Computed values

Within DFT (PBEsol), Lu5Se4S in No. 139 is found to have a formation energy of -1.68 eV atom⁻¹.
Within r2SCAN+D3(BJ), VSb3Se8 in R-3m is found to have a formation energy of -0.39 eV atom⁻¹.
ZrSe2 in No. 129 was studied in MS-B86bl (remark: doubtful: it includes the strain energy of another functional's geometry), where its formation energy equals -1.04 eV atom⁻¹.
Within r2SCAN meta-GGA, La2HfO2 in No. 139 is found to have a formation energy of -1.87 eV atom⁻¹.
Y3As2Bi in P-3m1 (P3m1 order with 33% unlike pairs) was studied in WC (remark: doubtful: it includes the strain energy of another functional's geometry), where its formation energy equals -1.37 eV atom⁻¹.
SrPtZn4 in No. 187 was studied in SevenNet-l3i5 (machine-learned potential), where its formation energy equals -0.46 eV atom⁻¹.
Fe2NiPdTe8 in No. 12 was studied in MACE-MPA-0 (machine-learned potential), where its formation energy equals -0.21 eV atom⁻¹.
SnSiC4As8 in No. 215 was studied in PET-OMat-S (machine-learned potential), where its formation energy equals 1.57 eV atom⁻¹.
Pd2CoSn in No. 216 was studied in AM05 (remark: doubtful: it includes the strain energy of another functional's geometry), where its formation energy equals -0.16 eV atom⁻¹.
Within DFT (PBEsol), Mn3ZnSeTe3 in No. 156 is found to have a formation energy of -0.07 eV atom⁻¹.
Within DFT-LDA, TiMo3S2Se4Te2 in No. 156 (remark: doubtful: it includes the strain energy of another functional's geometry) is found to have a formation energy of -0.73 eV atom⁻¹.
Ba6Zn2AgIn3 in No. 71 was studied in r2SCAN+SOC (remark: doubtful: it includes the strain energy of another functional's geometry), where its formation energy equals -0.35 eV atom⁻¹.
Within r2SCAN+D3(BJ), HfS2I2 in P-1 is found to have a formation energy of -1.25 eV atom⁻¹.
Ti3VC3N in No. 160 was studied in SG4, where its formation energy equals -1.07 eV atom⁻¹.
ZrTa2W8 in No. 12 was studied in r2SCAN meta-GGA, where its formation energy equals -0.01 eV atom⁻¹.
Within AM05, Zr2PtNi3Si4 in No. 115 is found to have a formation energy of -0.94 eV atom⁻¹.
MgSiB4 in No. 191 was studied in r2SCAN meta-GGA, where its formation energy equals 0.19 eV atom⁻¹.
Within DFT (PBEsol), Na2CdZnF6 in No. 225 is found to have a formation energy of -2.32 eV atom⁻¹.
Within HSE06 hybrid DFT, HfCuSn in P63/mmc is found to have a formation energy of -0.32 eV atom⁻¹.
Within r2SCAN+rVV10, C18H15IF3NO in P1 (remark: doubtful: it includes the strain energy of another functional's geometry) is found to have a formation energy of -0.28 eV atom⁻¹.
CoIn2Ni2 in No. 107 was studied in DFT (PBEsol), where its formation energy equals 0.02 eV atom⁻¹.
Within N12, MgCd3Se3Te in No. 25 is found to have a formation energy of -0.45 eV atom⁻¹.
Within HSE06 hybrid DFT, SrCu2GeS4 in No. 121 is found to have a formation energy of -0.90 eV atom⁻¹.
B3AlSb3As in No. 25 was studied in r2SCAN+rVV10, where its formation energy equals 0.22 eV atom⁻¹.